Compound, Functional, Specific interfacial energy [J/m^2]
VPt3–c-BN (001) interface, DFT (r2SCAN), 3.19
LaSn3 on GaSb(001), DFT (r2SCAN), 0.02
HfNi2Ga on 3C-SiC(001), DFT (r2SCAN), 1.08
Nb3Te–SiGe (110) interface, DFT (r2SCAN), 0.60
pentatantalum trisilicide–β-Ga2O3 (100) interface, DFT (r2SCAN), 1.30
YZn12–aluminum phosphide (001) interface, DFT (r2SCAN), 0.76
VB on CdTe(001), DFT (r2SCAN), 2.40
zirconium trialuminide–aluminum nitride (000-1) interface, DFT (r2SCAN), 1.96
Nb3Ga–indium phosphide (110) interface, DFT (r2SCAN), 0.04
WNi4–zinc oxide (10-10) interface, DFT (r2SCAN), 1.83
Ni3Sn4–silicon (110) interface, DFT (r2SCAN), 0.45
RhGa–AlGaN2 (0001) interface, DFT (r2SCAN), 1.94